Q: What does r2SCAN give for tetragonal yttrium oxychloride?
A: The average on-site IFC (Y) is 203 N/m, the average on-site IFC (O) is 195 N/m and the average on-site IFC (Cl) is 64 N/m.

Q: What does r2SCAN give for RhSnS (rhodium tin sulfide) [P2<sub>1</sub>/c]?
A: The average on-site IFC (Rh) is 225 N/m, the average on-site IFC (Sn) is 150 N/m and the average on-site IFC (S) is 171 N/m.

Q: What does r²SCAN+rVV10 give for BaAl<sub>2</sub>Te<sub>2</sub>Se<sub>2</sub> [Cccm]?
A: The average on-site IFC (Ba) is 53 N/m, the average on-site IFC (Al) is 156 N/m, the average on-site IFC (Te) is 108 N/m and the average on-site IFC (Se) is 110 N/m.

Q: What does r2SCAN give for zinc tellurite [Pbca]?
A: The average on-site IFC (Zn) is 151 N/m, the average on-site IFC (Te) is 483 N/m and the average on-site IFC (O) is 213 N/m.